Simulation summary

SrNd2Se4 (I-42d), As on Se's site
functional: the study of a defect (r²SCAN+rVV10, against HSE06's band edges)
mid-gap defect formation energy in the most favourable chemical-potential limit: 0.92 eV

FO12Pb5Ta3 (P63/m)
functional: r²SCAN
net spin moment: 0.00 μ_B/atom

hafnium tritelluride (P21/m), (10-3) slab
functional: r²SCAN+D4
work function φ: 4.89 eV

Pd2Si2Th (I4/mmm), (112) slab
functional: r²SCAN
specific surface energy: 1.50 J m⁻²

Cu3AuIn (Pnma)
functional: r²SCAN
ρ: 11.27 g/cm^3
decomposition energy (negative if stable): 84 meV atom⁻¹
cohesive energy: 3.53 eV atom⁻¹
D(EF): 0.26 per eV per atom

Ba2HfO4 (I4/mmm)
functional: HSE06
theoretical smallest valence-to-conduction band separation at the same k-point: 5.06 eV
theoretical E_gap with SO coupling: 4.84 eV

YAM (YAM)
functional: DD-r²SCANH with spin-orbit coupling
difference between the lowest direct and fundamental band gaps (E_dir − Eg) in DD-r2SCANH: 0.06 eV

Cu3Se2Te2V (Cmm2)
functional: r²SCAN+rVV10
remark: no self-trapped carrier was found
stabilisation energy of the self-trapped hole relative to the delocalised hole: 0.00 eV

BiZrO3F (P-1)
functional: r²SCAN+rVV10
bulk modulus K: 71 GPa

Sr2ErBiO6 (P21/c), (001) surface
functional: the study of adsorption in HSE06+D4 (starting from r²SCAN's structures)
energy of adsorption of H2O from the D4-corrected HSE06 hybrid functional: -1.57 eV
energy of adsorption of NH3 from the D4-corrected HSE06 hybrid functional: -1.32 eV
E_ads(H2O) − E_ads(NH3) (HSE06+D4): -0.25 eV

Lu7O32ScY8 (Cm)
functional: r²SCAN
bulk modulus K: 166 GPa

Mn4O15Sr7 (P21/c)
functional: r²SCAN+U
largest atomic magnetic moment: 2.49 Bohr magnetons
magnetization: 0.00 T
min(E_non-FM) − EFM: -25 meV per magnetic atom

La3O10U2 (C2/m)
functional: HSE06
formation energy from the elements: -3.59 eV atom⁻¹

CoHg8Te12Zn3 (P1)
functional: r²SCAN+rVV10
formation energy from the elements: -0.23 eV atom⁻¹

Bi2LiPd5 (Pmma)
functional: r²SCAN
cell volume per atom: 17.2 Å³ per atom

Ni2Ga3 (P-3m1), (01-11) surface, slab: large
functional: BEEF-vdW, on RPBE's structures
adsorption energy ΔE_H calculated with the BEEF-vdW functional: 0.07 eV
CO adsorption energy (BEEF-vdW): -1.07 eV
hydrogen adsorption energy minus CO adsorption energy calculated with the BEEF-vdW functional: 1.14 eV